DFT results

When the point defect In(Ti) in wurtzite-derived ZnTiN2 (1 of 8 replaced) is calculated with DFT-LDA (remark: doubtful), the net spin magnetic moment per cell is 0.003 μB and the maximum atom-resolved spin moment is 0.001 μB.
When the point defect Pb(Co) in Co2FeAl in Fm-3m (1 of 16 replaced) is calculated with DFT (r2SCAN) (remark: doubtful), the net spin magnetic moment per cell is 44.01 μB.
When Re substituting for Zn in zinc-blende ZnS in F-43m (25% Re) is calculated with DFT (r2SCAN) (remark: doubtful: the moment doesn't fit the electron count, so bands are partly filled on this k-mesh), the net spin magnetic moment per cell is 0.800 μB and the maximum atom-resolved spin moment is 0.489 μB.
When the point defect Rh(Fe) in CoFe in Pm-3m (1 of 16 replaced) is calculated with DFT (PBEsol) (remark: doubtful), the net spin magnetic moment per cell is 68.68 μB.
We ran r2SCAN+D3(BJ) on the point defect V(N)⁰ (site 2 of 2) in Al2NP in P3m1 (supercell size: 32 atoms) (remark: doubtful: the moment doesn't fit the electron count, so bands are partly filled on this k-mesh) and found that its net spin magnetic moment per cell is 1.14 μB and its maximum atom-resolved spin moment is 0.044 μB.
When the point defect Ni(Al)⁰ in FeCoNiAl in F-43m (supercell size: 32 atoms) is calculated with DFT (PBEsol) (remark: doubtful), the net spin magnetic moment per cell is 36.11 μB.
When Bi substituting for Te in a sheet of Te2SeO7 (1 in 8) is calculated with DFT (PBEsol) (remark: doubtful: the moment doesn't fit the electron count, so bands are partly filled on this k-mesh), the net spin magnetic moment per cell is 0.553 μB and the maximum atom-resolved spin moment is 0.034 μB.
When the point defect V(Mn)⁰ in a sheet of Ca2MnI6 (supercell size: 36 atoms) is calculated with PBEsol+U (remark: doubtful: the moment doesn't fit the electron count, so bands are partly filled on this k-mesh), the net spin magnetic moment per cell is 15.73 μB and the maximum atom-resolved spin moment is 4.535 μB.
We ran SCAN+rVV10 on the point defect Mn(Cl)⁰ in MnN4H8Cl2 in C2/m (supercell size: 30 atoms) and found that its net spin magnetic moment per cell is 14 μB and its maximum atom-resolved spin moment is 4.519 μB.
We ran DFT (r2SCAN) on substitutional vanadium on the Mg site (4-fold site) in Mg3Nb6O11 in P-3m1 (1 of 6 replaced) (remark: doubtful: the moment doesn't fit the electron count, so bands are partly filled on this k-mesh) and found that its net spin magnetic moment per cell is 2.125 μB and its maximum atom-resolved spin moment is 1.620 μB.
When the point defect Fe(Cr) in Cr2Pd9Zn in P4/mmm (1 of 8 replaced) is calculated with DFT (r2SCAN) (remark: not the ground state; doubtful), the net spin magnetic moment per cell is 25.12 μB.
We ran r2SCAN+rVV10 on the point defect N(O) (site 4 of 4) in LaTiP2O8 in C2 (1 of 32 replaced) and found that its net spin magnetic moment per cell is 3 μB and its maximum atom-resolved spin moment is 0.741 μB.
When the point defect Ce(i)⁰ in tetragonal CePdAl3 (supercell size: 25 atoms) is calculated with DFT (PBEsol) (remark: doubtful), the net spin magnetic moment per cell is 0.129 μB.
When the point defect Au(Ge) (4-fold site) in titanite-type CaGe2O5 in C2/c (1 of 8 replaced) is calculated with DFT (PBEsol), the net spin magnetic moment per cell is 1 μB and the maximum atom-resolved spin moment is 0.231 μB.
We ran DFT (PBEsol) on the point defect Zn(Sc) (site 1 of 3) in InSc3O6 in Cm (Zn doping level: 16.7%) and found that its net spin magnetic moment per cell is 1 μB and its maximum atom-resolved spin moment is 0.193 μB.
We ran DFT-LDA on the point defect As(Ge) in Sr3GeO in Imma (1 of 8 replaced) (remark: doubtful) and found that its net spin magnetic moment per cell is 0.002 μB and its maximum atom-resolved spin moment is 0.000 μB.